Simulation summary

PdAuPb4 (I422), pair: Au Pd by a learned potential, in random cells that it relaxed and DFT didn't → ordering energy by a learned potential, in cells that it relaxed and DFT didn't -2 meV per atom
Sc3PtCu2 (No. 164), pair: Cu Pt by a learned potential, in random cells that it relaxed and DFT didn't → ordering energy by a learned potential, in cells that it relaxed and DFT didn't 8 meV per atom
Ag2MgSiTe4 (No. 82), pair: Ag Mg by a learned potential, in random cells that it relaxed and DFT didn't → ordering energy by a learned potential, in cells that it relaxed and DFT didn't 19 meV per atom